Computed values

[PBEsol at r²SCAN's lattice] theta-aluminium oxide, complex of nitrogen on the oxygen site and a missing aluminum atom, charge +3, at a 3-fold site of O, Cs symmetry, local vibrational mode: the highest of 2 (remark: its lab check passed, but had no case like this): harmonic frequency ω = 1127 cm^-1
[r²SCAN+rVV10//rev-vdW-DF2] CO₂ on N-terminated ε-TaN(101̄1) (remark: the same calculation in rev-vdW-DF2 missed its lab check): chemisorption or physisorption energy (negative if bound) = -2.90 eV, energy of formation from H₂O(g), CH₄(g) and H₂(g) = -0.58 eV
[DFT-PBEsol] interstitial N at the coincidence interface of RuAl(110) with Ti(0001), one solute atom per 1.26 nm², matched at 10:18 surface cells, rotated by 5.3°, Ti strained by -2.2% and -4.2% (remark: the same calculation in r2SCAN missed its lab check; an idealized interface, with no sites tried inside the Ti; the conductor would break within itself first): Rice-Wang strengthening energy per solute atom (positive = strengthening, negative = embrittling), solute remaining on the Ti surface = -0.95 eV
[PBEsol on rescaled r²SCAN geometries] scandium trialuminide (Pm3̄m), freestanding 1.89 nm (111) film, 8 atomic planes, ordered array of 3.5 O adatoms per nm² on the upper surface (remark: this method missed its lab check on elements' work functions): average work function of the top and bottom surfaces = 4.31 eV